Computed values

Q: What does SevenNet-l3i5 (machine-learned potential) give for InGa2AlO6 in Cm?
A: The formation energy is -2.04 eV/atom.

Task: estimate the LDA result for 1T-CoTe2 (remark: doubtful: it includes the strain energy of another functional's geometry).
Answer: formation energy -0.27 eV/atom
Measurements on CoTe2 (Pnnm) find a formation enthalpy of -19.5 kcal/mol (measured at 603-723 K, corrected to 298 K with estimated heat capacity change, emf cell).

Q: What does PBE+U give for CsTl2VF6 in R-3?
A: The formation energy is -2.75 eV/atom.

Task: estimate the PBEsol result for ReMoO6 in P4/nmm.
Answer: formation energy -1.83 eV/atom

Q: What does PBE give for BaLi2 in P6/mmm?
A: The formation energy is 0.05 eV/atom.

Task: estimate the PBEsol result for In3SbS3 in R3c.
Answer: formation energy -0.36 eV/atom

Q: What does SCAN give for Si2GeSb4 in P21/m (remark: doubtful: it includes the strain energy of another functional's geometry)?
A: The formation energy is 0.41 eV/atom.

Task: estimate the LDA result for TaNbP2 in P3m1.
Answer: formation energy -0.15 eV/atom

Q: What does revTPSS give for InGaAlAs3 in Cm (remark: doubtful: it includes the strain energy of another functional's geometry)?
A: The formation energy is -0.30 eV/atom.

Task: estimate the SCAN result for Sr2SO5 in C2/m.
Answer: formation energy -2.57 eV/atom

Q: What does PBEsol give for NbVN2 in P4/mmm?
A: The formation energy is -1.16 eV/atom.

Q: What does LDA give for PdTe in R-3m (remark: doubtful: it includes the strain energy of another functional's geometry)?
A: The formation energy is -0.25 eV/atom.
Measurements on PdTe (P63/mmc) find a formation enthalpy of -9 kcal/mol (298 K).

Q: What does r2SCAN+rVV10 give for Y4Te3 in R-3m?
A: The formation energy is -1.31 eV/atom.

Q: What does PBE give for zinc-blende SnGe (remark: doubtful: it includes the strain energy of another functional's geometry)?
A: The formation energy is 0.04 eV/atom.

Q: What does PBE give for TaPtSe2Te2 in P3m1 (remark: doubtful: it includes the strain energy of another functional's geometry)?
A: The formation energy is -0.44 eV/atom.

Q: What does revPBE give for InCu7O4 in C2/m (remark: doubtful: it includes the strain energy of another functional's geometry)?
A: The formation energy is -0.37 eV/atom.

Q: What does LDA give for Hg2STe in P4/mmm?
A: The formation energy is -0.17 eV/atom.

Q: What does r²SCAN give for wurtzite AlP?
A: The formation energy is -0.74 eV/atom.
When AlP (F-43m) is measured, the formation enthalpy is -39.8 kcal/mol, or -0.863 eV/atom (298 K).

Task: estimate the PBE+D3(BJ) result for SrPbAsBr in Pmm2.
Answer: formation energy -0.83 eV/atom

Task: estimate the BLYP result for Ni6InBi in Pmm2 (remark: doubtful: it includes the strain energy of another functional's geometry).
Answer: formation energy 0.14 eV/atom

Task: estimate the PBEsol result for ZrO2 in Pca21.
Answer: formation energy -3.55 eV/atom
In the lab, ZrO2 (baddeleyite, P21/c) shows a formation enthalpy of -1097.5 kJ/mol, or -3.7915 eV/atom (298.15 K).

Q: What does vdW-DF-C09 give for CoNi2Cu3 in Cm (remark: doubtful: it includes the strain energy of another functional's geometry)?
A: The formation energy is 0.16 eV/atom.

Q: What does r²SCAN give for Ru2Co2NiSi10 in R3m?
A: The formation energy is -0.36 eV/atom.

Task: estimate the PBEsol result for MgMn4O8 in R-3m.
Answer: formation energy -1.88 eV/atom

Task: estimate the MACE-MPA-0 (machine-learned potential) result for Pb2InAsO6 in P4/mmm.
Answer: formation energy -1.26 eV/atom

Task: estimate the PBE result for IrPt2NiSi2 in R-3m (remark: doubtful: it includes the strain energy of another functional's geometry).
Answer: formation energy -0.11 eV/atom

Q: What does PBEsol give for In5NP3As in Cc (Cc order with 47% unlike pairs) (remark: doubtful: it includes the strain energy of another functional's geometry)?
A: The formation energy is -0.09 eV/atom.

Task: estimate the LDA result for GeBiInS4 in R3m.
Answer: formation energy -0.46 eV/atom

Q: What does r²SCAN give for Pb2TiSnO6 in Pmm2 (remark: doubtful: it includes the strain energy of another functional's geometry)?
A: The formation energy is -2.09 eV/atom.

Task: estimate the PBEsol result for HfTaNb2N4 in R-3m.
Answer: formation energy -1.38 eV/atom

Q: What does PBE give for Pb2AsTaS6 in C2/m?
A: The formation energy is -0.44 eV/atom.

Task: estimate the PET-MAD-S 1.6 (machine-learned potential) result for Hf3MoN4 in Cmmm.
Answer: formation energy -1.53 eV/atom